[rev-vdW-DF2] reaction Ir(cod)Cp(g) + 26 HCOOH(g) → Ir(s) + 39 CO(g) + 43/2 H2(g) + 13 H2O(g), cod: 1,5-cyclooctadiene (remark: this method missed its lab check, putting depositions too far uphill): reaction energy without zero-point or thermal corrections = 41.82 eV, Gibbs reaction energy at 200 °C, all gases at 1 bar each = 3.50 eV, Gibbs reaction energy at 300 °C, all gases at 1 bar each = -3.12 eV, Gibbs reaction energy at 400 °C, all gases at 1 bar each = -9.75 eV
[r2SCAN+rVV10//rev-vdW-DF2] MoCl4(g) + 8 SiH3Cl(g) → MoSi2(s) + 6 SiCl2(g) + 12 H2(g) (remark: this method missed its lab check, putting depositions too far uphill): reaction energy without zero-point or thermal corrections = 5.83 eV, Gibbs reaction energy at 200 °C, all gases at 1 bar each = 0.10 eV, Gibbs reaction energy at 300 °C, all gases at 1 bar each = -0.95 eV, Gibbs reaction energy at 400 °C, all gases at 1 bar each = -2.02 eV